Simulation summary

| formula | symmetry | functional | result |
|---|---|---|---|
| NbVAl intermetallic | Imma | DFT-r2SCAN | stiffness coefficient c11 210 GPa; stiffness coefficient c12 124 GPa; stiffness coefficient c13 113 GPa; stiffness coefficient c22 268 GPa; stiffness coefficient c23 87.8 GPa; stiffness coefficient c33 253 GPa |
| La₂Co₂Sn intermetallic | C2/c | DFT-r2SCAN | stiffness coefficient c11 88.9 GPa; stiffness coefficient c12 38.7 GPa; stiffness coefficient c13 36.3 GPa; stiffness coefficient c22 93.1 GPa; stiffness coefficient c23 45.7 GPa; stiffness coefficient c33 110 GPa |
| La₄ON₂ | R-3m | r²SCAN+rVV10 | N 2p orbital occupancy per atom 3.9; mean energy of the filled nitrogen 2p states measured from the Fermi level -3.07 eV |
| Sr₃P₄ (strontium phosphide) | Fdd2 | r²SCAN+rVV10 | electron density-of-states effective mass 1.0 m0; effective conduction band density of states (300 K) 2.5e+19 per cm³; CB1–CB2 separation 0.00 eV; effective hole mass 1.9 m0; density-of-states mass md* for holes 3.9 m0; effective valence band density of states (300 K) 1.9e+20 per cm³ |
| CuGeO3 | C2/m | r²SCAN+rVV10 shifted to the HSE06 gap | RI at 589 nm (vibration direction 28° from a) 1.84; refractive index at 589 nm at 40° to the c axis 1.95; index of refraction along b at a wavelength of 589 nm 2.05 |
| Sc₈CoNi₂ intermetallic | C2/m | DFT-r2SCAN | Sc 3d orbital occupancy per atom 1.9; mean energy of the filled scandium 3d states measured from the Fermi level -1.30 eV; Co 3d orbital occupancy per atom 7.9; mean energy of the filled cobalt 3d states measured from the Fermi level -1.89 eV; Ni 3d orbital occupancy per atom 8.8; mean energy of the filled nickel 3d states measured from the Fermi level -2.03 eV |
| UCo₄Sn intermetallic | F-43m | DFT-r2SCAN | ε″ (interband, 3 eV) 23; ε″ (interband, 5 eV) 12 |
| Ca₂Pd₇GaP₃ (calcium palladium gallium phosphide) | I-4m2 | DFT-r2SCAN | volume-normalised absorption cross-section of a small spherical particle in water over 400–700 nm 21 μm²/μm³; volume-normalised absorption cross-section of a small spherical particle in water over 700–1350 nm 6.5 μm²/μm³ |
| Y3Rh5B2 | P4/mbm | DFT-r2SCAN | spectral width of the hyperbolic regime 0.00 eV; mean ε2 over 800–2500 nm (interband only, no Drude term) 33 |
| NaMnAsO₇C | P2₁ | r²SCAN+U shifted to the HSE06 gap | long-wavelength refractive index 1.82; clamped-ion dielectric permittivity ε(∞) 3.30; index of refraction at 589 nm 1.89; long-wavelength birefringence 0.206; double refraction for 589 nm light 0.259; Abbe value 14 |
| Tl₂RhF₆ (thallium rhodium fluoride) | P-3m1 | DFT-HSE06 | max abs(m) in Rh atomic spheres 0.63 Bohr magnetons |
| ThV2Al20 | Fd-3m | DFT-r2SCAN | L* value 86; CIELAB a* -1; CIE 1976 b* coordinate 6; chroma C* 6 |